Computed values

compound, system, theory, remark, Ru 3d5/2 core-level binding energy relative to EF (calibrated against one experimental peak) [eV], ΔBE(Ru 3d5/2) vs. the substrate peak [eV], Ru 3d5/2 initial-state shift vs. the substrate line [eV], core-hole screening contribution to the Ru 3d5/2 BE shift relative to the substrate signal [eV]
(0001) surface of ruthenium with every fcc hollow occupied by one hydrogen atom, "surface Ru atom (bonded to 3 H and 9 Ru, and to C of the adsorbate; level with the adsorbate-free surface's top heavy atom) beside intact adsorbed 3-hexyne, adsorption density 0.99 nm⁻²", r²SCAN ΔSCF on r²SCAN+rVV10 geometries, "its lab check passed, but had no case like this; at best metastable, as a reacted form is lower; a bond of the surface opens", 279.86, -0.14, -0.07, -0.07